We ran transition-state theory on optB88-vdW//r2SCAN+rVV10 on the reaction N-H* + Hf(NMe2)4 → N-Hf(NMe2)3* + HNMe2 (Hf(NMe2)4 = tetrakis(dimethylamido)hafnium) at a full inhibitor layer of benzoic acid (bound by PhCOOH + NH2* → C7H5O2* + NH3; 4.3 per nm²) on amorphous Si$_3$N$_4$ film surface with NH$_2$ and NH site densities of 4.3 and 4.3 nm⁻², respectively (10 Pa gas pressure, 1.16 nm² cell) (remark: not checked against measurements; from a constrained structure, not a true saddle; its edge-sharing tetrahedra may be unusually reactive; one patch of a glass that a learned potential made; the slab has a lower form; with estimated vibrations) and found that its Arrhenius activation energy of the reaction from the adsorbed state (250 °C) is 8.33 eV, its log10 of the rate constant of the reaction from the adsorbed state in s⁻¹ (250 °C) is -71.7 and its log10 of the reaction probability per collision (250 °C) is -82.2.
When the reaction [C6H5N]H* + AlMe2(OiPr) → [C6H5N]AlMe(OiPr)* + CH4 (AlMe2(OiPr) = isopropoxodimethylaluminium) at a full inhibitor layer of aniline (bound by aniline → C6H6N* + ½ H2; 2.7 per nm²) on clean W(110) (10 Pa gas pressure, 1.48 nm² cell) is calculated with transition-state theory on rev-vdW-DF2//r2SCAN+rVV10 (remark: not checked against measurements; with estimated vibrations), the Arrhenius activation energy of the reaction from the adsorbed state (250 °C) is 1.22 eV, the log10 of the rate constant of the reaction from the adsorbed state in s⁻¹ (250 °C) is 1.3, the log10 of the reverse rate constant in s⁻¹ (250 °C) is -0.8 and the log10 of the reaction probability per collision (250 °C) is -8.4.
When the reaction O-[C10H23Si]* + Ru(EtCp)2 → O-Ru(EtCp)* + [C10H23Si]EtCp (Ru(EtCp)2 = bis(ethylcyclopentadienyl)ruthenium) at a full inhibitor layer of (dimethylamino)dimethyl(octyl)silane (bound by SiMe2(nOct)(NMe2) + H* → SiC10H23* + C2H7N; 2.8 per nm²) on amorphous SiO$_2$ surface with an OH density of 4.1 nm⁻² (10 Pa gas pressure, 1.45 nm² cell) is calculated with transition-state theory on r2SCAN+rVV10 (remark: not checked against measurements; a structure isn't fully relaxed; from a constrained structure, not a true saddle; one patch of a glass that a learned potential made; the slab has a lower form; with estimated vibrations), the Arrhenius activation energy of the reaction from the adsorbed state (250 °C) is 5.58 eV, the log10 of the prefactor of the reaction from the adsorbed state in s⁻¹ (250 °C) is 11.1, the log10 of the rate constant of the reaction from the adsorbed state in s⁻¹ (250 °C) is -42.7 and the log10 of the reaction probability per collision (250 °C) is -51.7.
We ran transition-state theory on ωB97M-V//r2SCAN+rVV10 on the reaction O-H* + SiH3(nBu) → O-SiH2(nBu)* + H2 (SiH3(nBu) = butylsilane) on amorphous HfO$_2$ surface with an OH density of 6.7 nm⁻² (10 Pa gas pressure, 1.19 nm² cell) (remark: r2SCAN+rVV10 missed its lab check on sticking probabilities; a lower path may exist; one patch of a glass that a learned potential made) and found that its Arrhenius activation energy of the reaction from the adsorbed state (250 °C) is 1.38 eV, its log10 of the rate constant of the reaction from the adsorbed state in s⁻¹ (250 °C) is -2.4, its log10 of the reverse rate constant in s⁻¹ (250 °C) is -8.7 and its log10 of the reaction probability per collision (250 °C) is -11.7.
We ran transition-state theory on rev-vdW-DF2//r2SCAN+rVV10 on the reaction Ru(EtCp)2 → C14H17Ru* + H* (by C-H scission; Ru(EtCp)2 = bis(ethylcyclopentadienyl)ruthenium) at a full inhibitor layer of CF3C2H4SH (bound by CF3C2H4SH → C3H4SF3* + ½ H2; 5.7 per nm²), less one molecule per cell, on clean Ru(0001) (10 Pa gas pressure, 1.57 nm² cell) (remark: not checked against measurements; the reference layer relaxed to a lower form; with estimated vibrations) and found that its Arrhenius activation energy of the reaction from the adsorbed state (250 °C) is 1.61 eV, its log10 of the rate constant of the reaction from the adsorbed state in s⁻¹ (250 °C) is -2.7, its log10 of the reverse rate constant in s⁻¹ (250 °C) is 9.9 and its log10 of the reaction probability per collision (250 °C) is -16.0.
When the reaction Ru(cymene)(C6H7)* + H2 → Ru(C6H7)(H2)* + cymene (with the co-reactant's H-H bond parted) on Cu2O(100) with 5.6 bridging OH per nm² (a model of copper's native oxide), carrying the product of Ru(cymene)(chd) → C16H21Ru* + H* (by C-H scission, and then H2O leaves to the gas, taking the surface's OH with it) (10 Pa gas pressure, 1.43 nm² cell) is calculated with transition-state theory on optB88-vdW//r2SCAN+rVV10 (remark: not checked against measurements; a lower path may exist; crowded by its periodic images; from a constrained structure, not a true saddle; the precursor's own reaction is doubtful; with estimated vibrations), the Arrhenius activation energy of the reaction from the adsorbed state (250 °C) is 1.54 eV and the log10 of the rate constant of the reaction from the adsorbed state in s⁻¹ (250 °C) is -2.4.
We ran transition-state theory on optB88-vdW//r2SCAN+rVV10 on the reaction MoCl5 → MoCl4* + Cl* at a full inhibitor layer of 1,3-diisopropylimidazol-2-ylidene (bound by IiPr → C9H15N2* + ½ H2; 2.0 per nm²) on bare Mo(110) (1.54 nm² cell, gas at 10 Pa) (remark: not checked against measurements; each molecule is taken to wait as the bound ion; from a constrained structure, not a true saddle; the adsorbed precursor is ionized, so this holds only at about one per cell; the reference layer relaxed to a lower form; with estimated vibrations) and found that its Arrhenius activation energy of the reaction from the adsorbed state (400 °C) is 0.35 eV, its log10 of the rate constant of the reaction from the adsorbed state in s⁻¹ (400 °C) is 9.4 and its log10 of the forward rate per site in s⁻¹, ignoring the reverse reaction (400 °C) is 4.1.
We ran transition-state theory on optB88-vdW//r2SCAN+rVV10 on the reaction Ru(EtCp)2 → C14H17Ru* + H* (by C-H scission, on the surface's metal atoms; Ru(EtCp)2 = bis(ethylcyclopentadienyl)ruthenium) at a full inhibitor layer of methanesulfonic acid (bound by MeSO3H → CH3SO3* + ½ H2; 5.6 per nm²) on bare TiN(100) surface (10 Pa gas pressure, 1.78 nm² cell) (remark: not checked against measurements; a surface atom is drawn up, over an unknown barrier; from a constrained structure, not a true saddle; its electronic state is in doubt; with estimated vibrations) and found that its Arrhenius activation energy of the reaction from the adsorbed state (250 °C) is 6.57 eV, its log10 of the rate constant of the reaction from the adsorbed state in s⁻¹ (250 °C) is -49.8 and its log10 of the reaction probability per collision (250 °C) is -60.9.